Task: estimate the r²SCAN result for SiO₂/GaN(11̄00) interface with a nearby oxygen vacancy (4.5 Å into the amorphous SiO2 from interface 1, at a site bonded to 2 Si) (remark: one site in one model; shallow levels aren't counted).
Answer: energetically favoured charge state with EF at the top of the GaN valence band 2 e and equilibrium charge state with EF at the conduction band edge of GaN 0.00 e

Task: estimate the TASK result for an N-vacancy defect near the interface of pseudomorphically strained Al₀.₂₅Ga₀.₇₅N on GaN(0001) (1.6 Å into the Al0.25Ga0.75N from interface 2, the N face, (000-1), of GaN against Al0.25Ga0.75N) (remark: one site in one model; shallow levels aren't counted).
Answer: energetically favoured charge state with EF at the top of the GaN valence band 1 e and equilibrium charge state with EF at the conduction band edge of GaN -1 e

Task: estimate the HISS result for the V_GaH_2 complex near the Al₂O₃/GaN(0001) interface (3.4 Å into the GaN from interface 1, the Ga face, (0001), of GaN against Al2O3) (remark: one site in one model; shallow levels aren't counted; includes a wider rearrangement of the stack).
Answer: energetically favoured charge state with EF at the top of the GaN valence band 5 e and equilibrium charge state with EF at the conduction band edge of GaN -1 e

Q: What does TASK give for an N vacancy near the Si₃N₄/polar-GaN interfaces (0.8 Å into the GaN from interface 2, the N face, (000-1), of GaN against Si3N4, at a site bonded to 3 Ga + 1 Si) (remark: one site in one model; shallow levels aren't counted)?
A: The energetically favoured charge state with EF at the top of the GaN valence band is 1 e and the equilibrium charge state with EF at the conduction band edge of GaN is -3 e.

Q: What does r²SCAN give for a Ga dangling bond (backed by three N) with added SH near the interface of Al2SiO5 on GaN(0001) (0.8 Å into the GaN from interface 1, the Ga face, (0001), of GaN against Al2SiO5) (remark: one site in one model; shallow levels aren't counted; a lower structure may be missing; the passivant also bonds to other atoms; a nearby site is lower; a lower state of another sort isn't counted; includes a wider rearrangement of the stack; its depth differs with its charge)?
A: The energetically favoured charge state with EF at the top of the GaN valence band is 2 e and the equilibrium charge state with EF at the conduction band edge of GaN is 0.00 e.